non-crystalline SiO₂ with 4.1 surface OH groups per square nanometer, reaction [C6H4N3]* + Mo(CO)6 → [C6H4N3]Mo(CO)5* + CO at a full inhibitor layer of benzotriazole (bound by benzotriazole + OH* → C6H4N3* + H2O; 2.1 per nm²), supercell area 1.45 nm², p_gas = 10 Pa by transition-state theory on rev-vdW-DF2//r2SCAN+rVV10 (remark: not checked against measurements; an unconfirmed saddle; one patch of a glass that a learned potential made; the slab has a lower form; with estimated vibrations) -> decadic logarithm of the rate coefficient in s⁻¹ for reaction out of the adsorbed state at 250 °C -2.7